Computed values

| Crystal | Space group | Theory | Remark | Result |
|---|---|---|---|---|
| Ca2AsPO7 | #8 | r2SCAN | signs depend on the cell's orientation | piezoelectric constant e11 0.77 C m⁻²; piezoelectric constant e12 0.06 C m⁻²; piezoelectric constant e13 0.09 C m⁻²; piezoelectric constant e15 -0.24 C m⁻²; piezoelectric constant e24 0.26 C m⁻²; piezoelectric constant e26 -0.13 C m⁻² |
| Ag3NSeO3 | #161 | r2SCAN | signs depend on the cell's orientation | piezoelectric constant e15 -0.10 C m⁻²; piezoelectric constant e22 0.05 C m⁻²; piezoelectric constant e31 0.16 C m⁻²; piezoelectric constant e33 0.80 C m⁻² |
| K3TaF8 | #186 | r2SCAN | signs depend on the cell's orientation | piezoelectric constant e15 0.07 C m⁻²; piezoelectric constant e31 0.10 C m⁻²; piezoelectric constant e33 -0.38 C m⁻² |
| ZnBeSe2 | #8 | r2SCAN | signs depend on the cell's orientation | piezoelectric constant e11 0.10 C m⁻²; piezoelectric constant e12 -0.01 C m⁻²; piezoelectric constant e13 0.04 C m⁻²; piezoelectric constant e15 0.08 C m⁻²; piezoelectric constant e24 0.02 C m⁻²; piezoelectric constant e26 -0.05 C m⁻² |